Computed values

Within HSE06, La on Hf's site next to Sc on Hf's site in HfZrO4 (Pc) (polar orthorhombic phase, Hf and Zr in alternate (001) planes, charge -1, spin 1/2, about C1 symmetry) (remark: this charge is never the stable one) is found to have a total hafnium spin population of -0.01 electrons, a total lanthanum spin population of 0.03 electrons, a total oxygen spin population of 0.99 electrons, a total scandium spin population of -0.01 electrons and a total zirconium spin population of -0.01 electrons.
The complex formed by lanthanum replacing hafnium and magnesium replacing hafnium (La<sub>Hf</sub>–Mg<sub>Hf</sub>) in o-HfO<sub>2</sub> (Pca2<sub>1</sub>, #29) (spin-1/2 center with charge 0 and roughly C1 symmetry) was studied in PBEsol on HSE06 geometries (remark: the electron may be partly the host's own), where its total hafnium spin population equals -0.03 electrons, its total lanthanum spin population equals 0.00 electrons, its total magnesium spin population equals 0.00 electrons and its total oxygen spin population equals 1.03 electrons.
The complex formed by phosphorus replacing silicon and yttrium replacing hafnium (P<sub>Si</sub>–Y<sub>Hf</sub>) in hafnon (HfSiO<sub>4</sub>) (q = +1, S = 1/2, approximate Cs symmetry) was studied in HSE06, where its total hafnium spin population equals -0.02 electrons, its total oxygen spin population equals 1.04 electrons, its total phosphorus spin population equals 0.00 electrons, its total silicon spin population equals -0.02 electrons and its total yttrium spin population equals -0.01 electrons.